bare α-Al2O3(0001), ordered monolayer of the carboxylic acid C12H22O2 (R-COOH → RCOO* + H*, R = undec-10-enyl, H* on a surface anion), 5.11 molecules per nm², 1 per cell
functional: r2SCAN+rVV10 on rev-vdW-DF2 geometries
remark: this kind of calculation missed its lab check; such changes were mostly too negative
coating-induced vacuum level shift without band bending: 0.05 eV

W(110) (clean surface), ordered monolayer of the thiol C11H22S (R-SH → RS* + ½ H2, R = undec-10-enyl), 4.04 molecules per nm², 2 per cell
functional: r2SCAN+rVV10 on rev-vdW-DF2 geometries
remark: this kind of calculation missed its lab check; such changes were mostly too negative
work function change upon coating: -1.87 eV

Cu(111) (clean surface), ordered monolayer of the alcohol C12H26O (R-OH → RO* + ½ H2, R = dodecyl), 3.64 molecules per nm², 1 per cell
functional: optB88-vdW on rev-vdW-DF2 geometries
remark: this kind of calculation missed its lab check; such changes were mostly too negative; noisy by about 0.05 eV
work function change upon coating: -1.47 eV

unmodified TiN (100) surface, ordered monolayer of the carboxylic acid C5H10O2 (R-COOH → RCOO* + ½ H2, R = butyl), 3.2 molecules per nm², 2 per cell
functional: optB88-vdW on rev-vdW-DF2 geometries
remark: this kind of calculation missed its lab check; such changes were mostly too negative; noisy by about 0.05 eV
work function change upon coating: 0.24 eV

Co(0001) (clean surface), ordered monolayer of the thiol C12H23F3S (R-SH → RS* + ½ H2, R = 12,12,12-trifluorododecyl), 3.17 molecules per nm², 1 per cell
functional: optB88-vdW on rev-vdW-DF2 geometries
remark: this kind of calculation missed its lab check; such changes were mostly too negative; noisy by about 0.05 eV
work function change upon coating: -0.93 eV

bare monoclinic HfO2(-111), ordered monolayer of the thiol C12H10S (R-SH → RS* + H*, R = biphenyl-4-yl, H* on a surface anion), 2.29 molecules per nm², 1 per cell
functional: optB88-vdW on rev-vdW-DF2 geometries
remark: this kind of calculation missed its lab check; such changes were mostly too negative
coating-induced vacuum level shift without band bending: -0.66 eV

bare anatase TiO2(101), ordered monolayer of the alcohol C8H18O (R-OH → RO* + H*, R = octyl, H* on a surface anion), 2.58 molecules per nm², 1 per cell
functional: optB88-vdW on rev-vdW-DF2 geometries
remark: this kind of calculation missed its lab check; such changes were mostly too negative; protons moved, so the layer isn't quite the equation's product
coating-induced vacuum level shift without band bending: -1.35 eV

Ir(111) (clean surface), ordered monolayer of the thiol C12H26S (R-SH → RS* + ½ H2, R = dodecyl), 5.24 molecules per nm², 1 per cell
functional: BEEF-vdW on rev-vdW-DF2 geometries
remark: this kind of calculation missed its lab check; such changes were mostly too negative
work function change upon coating: -2.19 eV

bare Ag(111), ordered monolayer of the phosphonic acid C18H39O3P (R-PO(OH)2 → RPO3H* + ½ H2, R = octadecyl), 3.97 molecules per nm², 2 per cell
functional: r2SCAN+rVV10 on rev-vdW-DF2 geometries
remark: this kind of calculation missed its lab check; such changes were mostly too negative
work function change upon coating: -0.56 eV

Mo(110) (clean surface), ordered monolayer of the thiol C18H38S (R-SH → RS* + ½ H2, R = octadecyl), 3.58 molecules per nm², 1 per cell
functional: BEEF-vdW on rev-vdW-DF2 geometries
remark: this kind of calculation missed its lab check; such changes were mostly too negative
work function change upon coating: -1.47 eV

(001) face of bare monoclinic WO₃, ordered monolayer of the thiol C6H6S (R-SH → RS* + H*, R = phenyl, H* on a surface anion), 3.69 molecules per nm², 2 per cell
functional: rev-vdW-DF2
remark: this kind of calculation missed its lab check; such changes were mostly too negative; protons moved, so the layer isn't quite the equation's product
coating-induced vacuum level shift without band bending: -1.82 eV

unmodified GaN (101̄0) surface, ordered monolayer of the thiol C12H26S (R-SH → RS* + H*, R = dodecyl, H* on a surface anion), 3.04 molecules per nm², 1 per cell
functional: optB88-vdW on rev-vdW-DF2 geometries
remark: this kind of calculation missed its lab check; such changes were mostly too negative
coating-induced vacuum level shift without band bending: -0.12 eV

Ru(0001) (clean surface), ordered monolayer of the phosphonic acid C12H24F3O3P (R-PO(OH)2 → RPO3H* + ½ H2, R = 12,12,12-trifluorododecyl), 4.54 molecules per nm², 2 per cell
functional: optB88-vdW on rev-vdW-DF2 geometries
remark: this kind of calculation missed its lab check; such changes were mostly too negative; noisy by about 0.05 eV
work function change upon coating: -1.15 eV

bare Cu2O(111), ordered monolayer of the carboxylic acid C12H22O2 (R-COOH → RCOO* + H*, R = undec-10-enyl, H* on a surface anion), 4.84 molecules per nm², 3 per cell
functional: r2SCAN+rVV10 on rev-vdW-DF2 geometries
remark: this kind of calculation missed its lab check; such changes were mostly too negative; a non-stoichiometric surface may be more stable; not every molecule is bonded to the surface; protons moved, so the layer isn't quite the equation's product; includes a rearrangement of the surface
coating-induced vacuum level shift without band bending: -0.77 eV

SiO₂(0001) (α-quartz, 9.7 geminal SiOH/nm²), ordered monolayer of the aminosilane C10H17NSi (O-H* + R-SiMe2(NMe2) → O-SiMe2R* + HNMe2, R = phenyl), 1.95 molecules per nm², 2 per cell
functional: optB88-vdW on rev-vdW-DF2 geometries
remark: this kind of calculation missed its lab check; such changes were mostly too negative
coating-induced vacuum level shift without band bending: -0.92 eV

H-terminated Si(100)-(2×1) (one H per dimer atom), ordered monolayer of the alkyne C8H6 (Si-H* + R-C≡CH → Si-CH=CHR*, R = phenyl), 3.38 molecules per nm², 2 per cell
functional: r2SCAN+rVV10 on rev-vdW-DF2 geometries
remark: this kind of calculation missed its lab check; such changes were mostly too negative
coating-induced vacuum level shift without band bending: -0.90 eV